DFT results

## In$_{2}$Al$_{2}$PSb$_{3}$ (Pmm2, #25)
r2SCAN results
remark: without LO-TO splitting
highest phonon wavenumber at q = 0 (without LO–TO splitting): 350 cm-1

## intermetallic PdAl$_{5}$ (I4/mcm, #140)
PET-MAD-S 1.6 (machine-learned potential) results
remark: without LO-TO splitting
highest phonon wavenumber at q = 0 (without LO–TO splitting): 434 cm-1

## TiPt2In (Fm-3m)
GAM results
remark: without LO-TO splitting
highest phonon wavenumber at q = 0 (without LO–TO splitting): 197 cm-1

## intermetallic ScZn$_{2}$ (P6/mmm, #191)
PBEsol results
remark: without LO-TO splitting
highest phonon wavenumber at q = 0 (without LO–TO splitting): 226 cm-1

## Li$_{2}$CdSiSe$_{2}$Te$_{2}$ (Fmm2, #42)
PBEsol results
remark: without LO-TO splitting
highest phonon wavenumber at q = 0 (without LO–TO splitting): 404 cm-1

## Pd2AgZn (Fm-3m), at 16 GPa
WC results
remark: without LO-TO splitting
highest phonon wavenumber at q = 0 (without LO–TO splitting): 243 cm-1

## chalcopyrite MgSiAs$_{2}$ (I-42d, #122), +3% biaxial strain in the (001) plane, other dimensions held
PBEsol results
remark: without LO-TO splitting
highest phonon wavenumber at q = 0 (without LO–TO splitting): 366 cm-1

## In$_{2}$Ga$_{3}$N$_{2}$As$_{3}$ (Imm2, #44)
PBEsol results
remark: without LO-TO splitting
highest phonon wavenumber at q = 0 (without LO–TO splitting): 452 cm-1

## SrNi$_{3}$Si$_{2}$ (strontium nickel silicide) (P6/mmm, #191)
PBEsol results
remark: without LO-TO splitting
highest phonon wavenumber at q = 0 (without LO–TO splitting): 371 cm-1

## intermetallic MoIr (P4/mmm, #123)
r2SCAN results
remark: without LO-TO splitting
highest phonon wavenumber at q = 0 (without LO–TO splitting): 164 cm-1

## intermetallic V$_{5}$Al (Cmmm, #65), at 10 GPa
r2SCAN results
remark: without LO-TO splitting
highest phonon wavenumber at q = 0 (without LO–TO splitting): 424 cm-1

## Ca$_{3}$In$_{2}$Ge (calcium indium germanide) (Cmmm, #65)
PET-MAD-S 1.6 (machine-learned potential) results
remark: without LO-TO splitting
highest phonon wavenumber at q = 0 (without LO–TO splitting): 205 cm-1

## In$_{2}$GaAl$_{2}$N$_{5}$ (indium gallium aluminum nitride) (R3m, #160), +2% uniaxial strain along [1-100], other dimensions held
r2SCAN results
remark: without LO-TO splitting
highest phonon wavenumber at q = 0 (without LO–TO splitting): 820 cm-1

## Na$_{6}$OTe$_{2}$ (Fm-3m, #225)
MACE-MPA-0 (machine-learned potential) results
remark: without LO-TO splitting
highest phonon wavenumber at q = 0 (without LO–TO splitting): 421 cm-1

## Mg$_{2}$Zn$_{3}$S$_{3}$Te$_{2}$ (R3m, #160)
PBEsol results
remark: without LO-TO splitting
highest phonon wavenumber at q = 0 (without LO–TO splitting): 384 cm-1

## intermetallic CoNi$_{2}$Ga$_{3}$ (P4/mmm, #123), at 6 GPa
SevenNet-0 (machine-learned potential) results
remark: without LO-TO splitting
highest phonon wavenumber at q = 0 (without LO–TO splitting): 239 cm-1

## ZrNbBi (I4/mmm)
PET-OMat-S (machine-learned potential) results
remark: without LO-TO splitting
highest phonon wavenumber at q = 0 (without LO–TO splitting): 211 cm-1

## PrInSe$_{2}$ (praseodymium indium selenide) (Amm2, #38)
SevenNet-0 (machine-learned potential) results
remark: without LO-TO splitting
highest phonon wavenumber at q = 0 (without LO–TO splitting): 131 cm-1

## Ba2CdH6 (Fm-3m)
optB88-vdW results
remark: without LO-TO splitting
highest phonon wavenumber at q = 0 (without LO–TO splitting): 1213 cm-1

## Ru$_{4}$Al$_{3}$Ge (ruthenium aluminum germanide) (P4/mmm, #123), on the lattice of Fe4Al3Ge
PBEsol results
remark: without LO-TO splitting
highest phonon wavenumber at q = 0 (without LO–TO splitting): 438 cm-1

## Zn$_{2}$SnSiO$_{6}$ (R3, #146), +3.6% biaxial strain in the (11-20) plane, other dimensions held
r2SCAN results
remark: without LO-TO splitting
highest phonon wavenumber at q = 0 (without LO–TO splitting): 695 cm-1

## CsHgBiF$_{6}$ (cesium mercury bismuth fluoride) (P312, #149)
HISS results
remark: without LO-TO splitting
highest phonon wavenumber at q = 0 (without LO–TO splitting): 434 cm-1

## AgCuMgSnTe4 (I-4), +1% uniaxial strain along [001]
r2SCAN results
remark: without LO-TO splitting
highest phonon wavenumber at q = 0 (without LO–TO splitting): 255 cm-1

## Al$_{2}$CO (I-42d, #122), +1% uniaxial strain along [100]
r2SCAN results
remark: without LO-TO splitting
highest phonon wavenumber at q = 0 (without LO–TO splitting): 827 cm-1